| Crystal | Symmetry | experiment | Method | Remark | Result |
|---|---|---|---|---|---|
| CsMnCl3 | Pm-3m | - | r2SCAN+U+rVV10 | - | largest local moment 4.48 μB; magnetic polarization J 0.00 T; magnetic energy difference ΔE = E_other − E_FM (lowest-energy other order) -36 meV per magnetic atom |
| eskolaite (chromia) | - | ordered moment 2.76 μB (corundum, for Cr) | r2SCAN | - | largest local moment 2.35 μB; magnetic polarization J 0.00 T; magnetic energy difference ΔE = E_other − E_FM (lowest-energy other order) -73 meV per magnetic atom |
| LaMnSiH | #129 | - | r2SCAN | - | largest local moment 3.64 μB; magnetic polarization J 0.00 T; magnitude of the spin polarisation of the Fermi-level density of states 0.0 %; magnetic energy difference ΔE = E_other − E_FM (lowest-energy other order) -277 meV per magnetic atom |
| BeMo₂O₄ | #227 | - | r2SCAN | - | largest local moment 0.68 μB; magnetic polarization J 0.00 T; magnitude of the spin polarisation of the Fermi-level density of states 0.0 %; magnetic energy difference ΔE = E_other − E_FM (lowest-energy other order) -54 meV per magnetic atom |
| MnCl | Cmcm | - | r2SCAN+U+rVV10 | - | largest local moment 4.51 μB; magnetic polarization J 0.00 T; magnetic energy difference ΔE = E_other − E_FM (lowest-energy other order) -223 meV per magnetic atom |
| Mn₆NiZnSn | #156 | - | r2SCAN | - | largest local moment 3.81 μB; magnetic polarization J 0.00 T; magnitude of the spin polarisation of the Fermi-level density of states 0.0 %; magnetic energy difference ΔE = E_other − E_FM (lowest-energy other order) -103 meV per magnetic atom |
| half-Heusler MnNiSb | - | ordered moment 3.85 μB (half-Heusler, for Mn, spin moment only, XMCD sum rules), saturation magnetisation 0.842 T (C1_b half-Heusler) | r2SCAN | - | largest local moment 3.88 μB; magnetic polarization J 0.93 T; magnitude of the spin polarisation of the Fermi-level density of states 56 %; magnetic energy difference ΔE = E_other − E_FM (lowest-energy other order) 162 meV per magnetic atom |
| Mn₂PtTe | #67 | - | r2SCAN | - | largest local moment 4.07 μB; magnetic polarization J 0.00 T; magnitude of the spin polarisation of the Fermi-level density of states 0.0 %; magnetic energy difference ΔE = E_other − E_FM (lowest-energy other order) -252 meV per magnetic atom |
| perovskite neodymium chromite | - | ordered moment 2.6 μB (orthorhombic perovskite, for Cr, neutron diffraction) | r2SCAN | 4f moments left out | largest local moment 2.34 μB; magnetic polarization J 0.00 T; magnetic energy difference ΔE = E_other − E_FM (lowest-energy other order) -58 meV per magnetic atom |
| calcite-type iron borate | - | ordered moment 4.7 μB (for Fe, 77 K), saturation magnetisation 0.0115 T (300 K) | r2SCAN+U | - | largest local moment 4.05 μB; magnetic polarization J 0.00 T; magnetic energy difference ΔE = E_other − E_FM (lowest-energy other order) -111 meV per magnetic atom |
| MnNiZn | #115 | - | r2SCAN | the magnetic order is undecided | largest local moment 3.70 μB; magnetic polarization J 1.33 T; magnitude of the spin polarisation of the Fermi-level density of states 5 %; magnetic energy difference ΔE = E_other − E_FM (lowest-energy other order) 1 meV per magnetic atom |
| BaLaFe2O6 | Fm-3m | - | r2SCAN | - | largest local moment 3.48 μB; magnetic polarization J 0.00 T; magnitude of the spin polarisation of the Fermi-level density of states 0.0 %; magnetic energy difference ΔE = E_other − E_FM (lowest-energy other order) -11 meV per magnetic atom |
| Co₅Si₂ | #164 | - | r2SCAN | - | largest local moment 1.88 μB; magnetic polarization J 0.96 T; magnitude of the spin polarisation of the Fermi-level density of states 55 %; magnetic energy difference ΔE = E_other − E_FM (lowest-energy other order) 5 meV per magnetic atom |
| Mn₄Ru₂TlTe₂ | #123 | - | r2SCAN | - | largest local moment 3.69 μB; magnetic polarization J 0.00 T; magnitude of the spin polarisation of the Fermi-level density of states 0.0 %; magnetic energy difference ΔE = E_other − E_FM (lowest-energy other order) -202.8 meV per magnetic atom |
| FeCoB | P4/mbm | - | r2SCAN | - | largest local moment 2.47 μB; magnetic polarization J 1.64 T; magnitude of the spin polarisation of the Fermi-level density of states 70 %; magnetic energy difference ΔE = E_other − E_FM (lowest-energy other order) 117 meV per magnetic atom |
| Ac₂Co₁₅Br₂ | #147 | - | r2SCAN | the magnetic order is undecided | largest local moment 2.00 μB; magnetic polarization J 0.96 T; magnitude of the spin polarisation of the Fermi-level density of states 34 %; magnetic energy difference ΔE = E_other − E_FM (lowest-energy other order) 0.0 meV per magnetic atom |
| BaFeN2 | I-42d | - | r2SCAN | - | largest local moment 2.27 μB; magnetic polarization J 0.00 T; magnitude of the spin polarisation of the Fermi-level density of states 0.0 %; magnetic energy difference ΔE = E_other − E_FM (lowest-energy other order) -308 meV per magnetic atom |
| KCoO₂ | #129 | - | r2SCAN | - | largest local moment 2.59 μB; magnetic polarization J 0.00 T |
| Ca4Mn4Si3C | P4mm | - | r2SCAN | - | largest local moment 3.35 μB; magnetic polarization J 0.00 T; magnitude of the spin polarisation of the Fermi-level density of states 0.0 %; magnetic energy difference ΔE = E_other − E_FM (lowest-energy other order) -209.4 meV per magnetic atom |
| CuNi₃O₄ | #221 | - | r2SCAN | - | largest local moment 1.58 μB; magnetic polarization J 0.00 T; magnitude of the spin polarisation of the Fermi-level density of states 0.0 % |
| La₂Mn₂Si₂O | #137 | - | r2SCAN | - | largest local moment 3.51 μB; magnetic polarization J 0.00 T; magnitude of the spin polarisation of the Fermi-level density of states 0.0 %; magnetic energy difference ΔE = E_other − E_FM (lowest-energy other order) -176.4 meV per magnetic atom |
| NdMnSiH | #129 | - | r2SCAN | 4f moments left out | largest local moment 3.52 μB; magnetic polarization J 0.00 T; magnitude of the spin polarisation of the Fermi-level density of states 0.0 %; magnetic energy difference ΔE = E_other − E_FM (lowest-energy other order) -219 meV per magnetic atom |
| Mn₂Ni₂CuGa | #107 | - | r2SCAN | - | largest local moment 3.84 μB; magnetic polarization J 1.41 T; magnitude of the spin polarisation of the Fermi-level density of states 8 %; magnetic energy difference ΔE = E_other − E_FM (lowest-energy other order) 11.2 meV per magnetic atom |
| Mn₃SiH | #99 | - | r2SCAN | - | largest local moment 2.55 μB; magnetic polarization J 0.00 T; magnitude of the spin polarisation of the Fermi-level density of states 0.0 %; magnetic energy difference ΔE = E_other − E_FM (lowest-energy other order) -12 meV per magnetic atom |